Calculated properties

According to harmonic transition-state theory on RPBE//rev-vdW-DF2, the reaction Co(Me-amd)2* → Co(CH3NC(CH2)NCH3)(Me-amd)* + H* on Si-terminated CoSi2(111) precovered with 16.1 Si per nm² (1.49 nm² cell, Me-amd: N,N'-dimethylacetamidinate) (remark: may be too fast, as any rise to the separated fragments isn't counted) has a log10(k_f/s⁻¹) at 200 °C of -3.1, a log10(k_f/s⁻¹) at 300 °C of -0.5, a log10(k_f/s⁻¹) at 400 °C of 1.4 and a log10 of the reaction probability per incident gas molecule at 300 °C of -10.9.

At the harmonic transition-state theory on rev-vdW-DF2 level, the reaction AlH2F* → AlH2* + F* on Al/Ru-terminated RuAl(110) (remark: this method missed its lab check on barriers) shows a log10(k_f/s⁻¹) at 200 °C of -3.2, a log10(k_f/s⁻¹) at 300 °C of -0.5, a log10(k_f/s⁻¹) at 400 °C of 1.4, a log10 of the reverse rate constant in s⁻¹ at 300 °C, per site at unit coverages of 12.9 and a log10 of the reaction probability per incident gas molecule at 300 °C of 0.0.

According to harmonic transition-state theory on rev-vdW-DF2, the step with initial state cyclo[CCH(O)CH2CH2CCHCHCH]* and final state CHCHCCH(O)CH2CH2CCH* on Rh (100) (remark: this method missed its lab check on barriers) has a log10(k_f/s⁻¹) at 200 °C of 5.3, a log10(k_f/s⁻¹) at 300 °C of 6.8, a log10(k_f/s⁻¹) at 400 °C of 7.8 and a log10(k_rev/s⁻¹) at 300 °C of 1.7.

At the harmonic transition-state theory on RPBE//rev-vdW-DF2 level, WF6* + H* → WF5* + HF* on Si-terminated tetragonal WSi2(112) at a precoverage of 7.2 H/nm² (in-plane cell area 1.24 nm²) (remark: the layer rearranges into a higher form than its reference, and a lower one may exist; only an estimate, as no saddle converged; may be too fast, as any rise to the separated fragments isn't counted) shows a log10 k_fwd (s⁻¹ per site, unit coverages) at 200 °C of -7.4, a log10 k_fwd (s⁻¹ per site, unit coverages) at 300 °C of -3.4 and a log10 k_fwd (s⁻¹ per site, unit coverages) at 400 °C of -0.6.

According to harmonic transition-state theory on RPBE//rev-vdW-DF2, the elementary step O3(ad) → O2(ad) + O(ad) on acac-modified Ir(111) (ligand density 1.9 nm⁻²) (1.61 nm² cell, acac: acetylacetonate) (remark: an adsorbed state may be short-lived; it may split as it lands; no saddle was found on the path) has a log10(k_f/s⁻¹) at 200 °C of 13.0, a log10(k_f/s⁻¹) at 300 °C of 13.0 and a log10(k_f/s⁻¹) at 400 °C of 13.1.

According to harmonic transition-state theory on rev-vdW-DF2, the reaction MoH2(cyclo[CCHCHCHCH])(Cp)* → MoH2(Cp)* + cyclo[CCHCHCHCH]* on Mo/N-terminated β-Mo2N(001) (remark: this method missed its lab check on barriers; an adsorbate's ring lies on the surface, and has nearly left its metal) has a log10(k_f/s⁻¹) at 200 °C of 11.2, a log10(k_f/s⁻¹) at 300 °C of 11.6 and a log10(k_f/s⁻¹) at 400 °C of 11.9.

According to harmonic transition-state theory on RPBE//rev-vdW-DF2, surface decomposition of Al(CH3)Cl* to Al(CH3)* + Cl* on the Al termination of Ni2Al3(10-11) has a log10(k_f/s⁻¹) at 200 °C of 12.2, a log10(k_f/s⁻¹) at 300 °C of 12.3, a log10(k_f/s⁻¹) at 400 °C of 12.3 and a log10 of the reverse rate constant in s⁻¹ at 300 °C, per site at unit coverages of 7.4.

At the harmonic transition-state theory on optB88-vdW//rev-vdW-DF2 level, the reaction Ru(C2H5)Cp(CO)2* + O* → Ru(C2H5)(CO)2* + cyclo[CH(O)CHCHCHCH]* on Ru(10-11) (remark: the same calculation in rev-vdW-DF2 missed its lab check on barriers; the saddle is only one stage's, and another may be higher; the barrier may be far too high, as the path may not begin at the reactant's lowest pose; DFT didn't follow the whole path) shows a log10 k_fwd (s⁻¹ per site, unit coverages) at 200 °C of -1.6, a log10 k_fwd (s⁻¹ per site, unit coverages) at 300 °C of 0.9, a log10 k_fwd (s⁻¹ per site, unit coverages) at 400 °C of 2.7 and a log10 of the reverse rate constant in s⁻¹ at 300 °C, per site at unit coverages of -1.5.

At the harmonic transition-state theory on optB88-vdW//rev-vdW-DF2 level, the surface step CH2CHCH2* → CH2CHCH* + H* on the Ni termination of δ-Ni2Si(100) (cell axes b < a < c) covered beforehand with 5.7 SiCl per nm² (in-plane cell area 1.05 nm²) (remark: the same calculation in rev-vdW-DF2 missed its lab check on clean surfaces' barriers; the layer rearranges into a higher form than its reference, and a lower one may exist) shows a log10(k_f/s⁻¹) at 200 °C of -1.2, a log10(k_f/s⁻¹) at 300 °C of 1.3, a log10(k_f/s⁻¹) at 400 °C of 3.1 and a log10 of the reverse rate constant in s⁻¹ at 300 °C, per site at unit coverages of 5.0.

At the harmonic transition-state theory on RPBE//rev-vdW-DF2 level, CH3OH(ads) → CH3O(ads) + H(ads) on Mo(110) at a C6H6 precoverage of 1.7 nm⁻² (in-plane cell area 1.75 nm²) shows a log10(k_f/s⁻¹) at 200 °C of 9.8, a log10(k_f/s⁻¹) at 300 °C of 10.3, a log10(k_f/s⁻¹) at 400 °C of 10.7 and a log10 of the reverse rate constant in s⁻¹ at 300 °C, per site at unit coverages of -0.5.

At the harmonic transition-state theory on RPBE//rev-vdW-DF2 level, the reaction AlClI3* → AlI3* + Cl* on Al-terminated NiAl(100) (remark: an adsorbate has partly split) shows a log10(k_f/s⁻¹) at 200 °C of 10.6, a log10(k_f/s⁻¹) at 300 °C of 10.9 and a log10(k_f/s⁻¹) at 400 °C of 11.2.

According to harmonic transition-state theory on RPBE//rev-vdW-DF2, Ta(CH3)2Cl2* dissociation into Ta(CH3)Cl2* + CH3* on the nitrogen-terminated (10-11) surface of ε-TaN (remark: an earlier saddle may be higher) has a log10(k_f/s⁻¹) at 200 °C of 12.5, a log10(k_f/s⁻¹) at 300 °C of 12.8, a log10(k_f/s⁻¹) at 400 °C of 13.0 and a log10 of the reverse rate constant in s⁻¹ at 300 °C, per site at unit coverages of 2.7.

At the harmonic transition-state theory on RPBE//rev-vdW-DF2 level, the step cyclo[C(CH3)(SiH2)CHCHCHCH]* → (C5H4CH3)* + SiH2* on Si-terminated HfSi(210) (axes b < c < a) shows a log10(k_f/s⁻¹) at 200 °C of 13.0, a log10(k_f/s⁻¹) at 300 °C of 13.1, a log10(k_f/s⁻¹) at 400 °C of 13.1 and a log10 of the reverse rate constant in s⁻¹ at 300 °C, per site at unit coverages of 3.1.

According to harmonic transition-state theory on rev-vdW-DF2, the reaction Ti(CH3CH(CH3)O)2* → Ti(CH3CH(CH3)O)* + CH3CH(CH3)O* on Si/Ti-terminated C54-TiSi2(131) (axes a < b < c) (remark: this method missed its lab check on barriers) has a log10(k_f/s⁻¹) at 200 °C of -3.4, a log10(k_f/s⁻¹) at 300 °C of -0.4, a log10(k_f/s⁻¹) at 400 °C of 1.7 and a log10 of the reverse rate constant in s⁻¹ at 300 °C, per site at unit coverages of 8.0.

At the harmonic transition-state theory on RPBE//rev-vdW-DF2 level, the reaction Ni(PF3)4* → Ni(PF3)3* + PF3* on Ni/Si-terminated NiSi(111) precovered with 1.9 PF3 per nm² (1.54 nm² cell) (remark: may be too fast, as any rise to the separated fragments isn't counted; the reactant is unbound in this method, so this means little) shows a log10(k_f/s⁻¹) at 200 °C of -10.0, a log10(k_f/s⁻¹) at 300 °C of -6.3 and a log10(k_f/s⁻¹) at 400 °C of -3.6.

At the harmonic transition-state theory on r2SCAN+rVV10//rev-vdW-DF2 level, the elementary step CH3CCH* → CH2CCH* + H* on the Al/Cu-terminated θ-CuAl2(101) surface (remark: the same calculation in rev-vdW-DF2 missed its lab check on barriers) shows a log10(k_f/s⁻¹) at 200 °C of -2.3, a log10(k_f/s⁻¹) at 300 °C of 0.4, a log10(k_f/s⁻¹) at 400 °C of 2.3, a log10 of the reverse rate constant in s⁻¹ at 300 °C, per site at unit coverages of 2.1 and a log10 of the reaction probability per incident gas molecule at 300 °C of 0.0.

At the harmonic transition-state theory on rev-vdW-DF2 level, cyclo[CH(SiI)CHCHCHCH]* dissociating to (Cp)* + SiI* on the molybdenum/silicon-terminated tetragonal MoSi2(110) surface (remark: this method missed its lab check on barriers; the saddle has no imaginary mode on a rigid slab; the barrier may be too low, as DFT didn't follow the whole path; a much lower path may exist) shows a log10(k_f/s⁻¹) at 200 °C of 0.8, a log10(k_f/s⁻¹) at 300 °C of 3.2, a log10(k_f/s⁻¹) at 400 °C of 4.8 and a log10 of the reverse rate constant in s⁻¹ at 300 °C, per site at unit coverages of 5.4.

At the harmonic transition-state theory on r2SCAN+rVV10//rev-vdW-DF2 level, the reaction Hf(N(CH3)2)2(NH3)(Cp)* → Hf(N(CH3)2)2(NH2)(Cp)* + H* on Hf/N-terminated HfN(100) (remark: the same calculation in rev-vdW-DF2 missed its lab check on barriers; the barrier may be too low, as DFT didn't follow the whole path) shows a log10(k_f/s⁻¹) at 200 °C of 3.6, a log10(k_f/s⁻¹) at 300 °C of 5.3, a log10(k_f/s⁻¹) at 400 °C of 6.5 and a log10 of the reverse rate constant in s⁻¹ at 300 °C, per site at unit coverages of -11.3.

At the harmonic transition-state theory on rev-vdW-DF2 level, the reaction SiH3CH3* → SiH2CH3* + H* on Si-terminated Mo3Si(110) precovered with 3.7 N(CH3)2 per nm² (1.35 nm² cell) (remark: this method missed its lab check on clean surfaces' barriers; the layer rearranges into a higher form than its reference, and a lower one may exist; the search may have missed a lower arrangement of the layer) shows a log10(k_f/s⁻¹) at 200 °C of 9.2, a log10(k_f/s⁻¹) at 300 °C of 10.0, a log10(k_f/s⁻¹) at 400 °C of 10.5, a log10 of the reverse rate constant in s⁻¹ at 300 °C, per site at unit coverages of 9.7 and a log10 of the reactive sticking coefficient at 300 °C, neglecting site blocking by the layer of 0.0.

At the harmonic transition-state theory on RPBE//rev-vdW-DF2 level, the reaction Cu(hfac)2* → Cu(CF3C(O)CC(CF3)O)(hfac)* + H* on Al/Cu-terminated η2-CuAl(001) (axes b < c < a) (hfac: hexafluoroacetylacetonate) (remark: it probably has a faster way to split; only an estimate, as no saddle converged; further bonds break past the saddle) shows a log10(k_f/s⁻¹) at 200 °C of 0.3, a log10(k_f/s⁻¹) at 300 °C of 2.5, a log10(k_f/s⁻¹) at 400 °C of 4.1, a log10 of the reverse rate constant in s⁻¹ at 300 °C, per site at unit coverages of 1.9 and a log10 of the reaction probability per incident gas molecule at 300 °C of 0.0.

According to harmonic transition-state theory on rev-vdW-DF2, *Ni(CO)4 decomposition to *Ni(CO)3 + *CO over the Si-terminated (111) facet of NiSi2 already covered by 15.6 Ni adatoms per nm² (in-plane cell area 1.15 nm²) (remark: this method missed its lab check on clean surfaces' barriers; an adsorbed state may be short-lived; it may split as it lands; the saddle is mainly another motion than the bond's breaking) has a log10(k_f/s⁻¹) at 200 °C of 11.4, a log10(k_f/s⁻¹) at 300 °C of 11.6 and a log10(k_f/s⁻¹) at 400 °C of 11.7.

At the harmonic transition-state theory on optB88-vdW//rev-vdW-DF2 level, the dissociation of adsorbed AlCl3 into adsorbed AlCl2 and Cl on PF3-precovered Al/Ir-terminated IrAl(110) (2.9 PF3/nm²) (in-plane cell area 1.02 nm²) (remark: the same calculation in rev-vdW-DF2 missed its lab check on clean surfaces' barriers; may be too fast, as any rise to the separated fragments isn't counted) shows a log10(k_f/s⁻¹) at 200 °C of 9.0, a log10(k_f/s⁻¹) at 300 °C of 9.7, a log10(k_f/s⁻¹) at 400 °C of 10.2 and a log10 of the reactive sticking coefficient at 300 °C, neglecting site blocking by the layer of 0.0.

At the harmonic transition-state theory on r2SCAN+rVV10//rev-vdW-DF2 level, the reaction Ti(CH3CH(CH3)O)3(CH3C(CH3)O)* → Ti(CH3CH(CH3)O)3* + CH3C(CH3)O* on Si/Ti-terminated Ti5Si3(0001) (remark: the same calculation in rev-vdW-DF2 missed its lab check on barriers; run without spin, with rev-vdW-DF2's change with spin added; the program warned about an electronic state) shows a log10(k_f/s⁻¹) at 200 °C of 10.7, a log10(k_f/s⁻¹) at 300 °C of 11.3, a log10(k_f/s⁻¹) at 400 °C of 11.6 and a log10 of the reverse rate constant in s⁻¹ at 300 °C, per site at unit coverages of -5.4.

According to harmonic transition-state theory on RPBE//rev-vdW-DF2, Si2Cl6* → 2 SiCl3* over F-covered, Si-terminated NbSi2(10-12) at an F density of 13.7 nm⁻² (in-plane cell area 1.53 nm²) (remark: the surface itself rearranges; the barrier may be too high, as the path starts above the reactants' lowest state; the layer rearranges into a higher form than its reference, and a lower one may exist; may include a further rebuilding of the surface; no saddle, and the path may rise further; may be too fast, as any rise to the separated fragments isn't counted; the reactant is unbound in this method, so this means little) has a log10(k_f/s⁻¹) at 200 °C of -23.6, a log10(k_f/s⁻¹) at 300 °C of -17.1 and a log10(k_f/s⁻¹) at 400 °C of -12.5.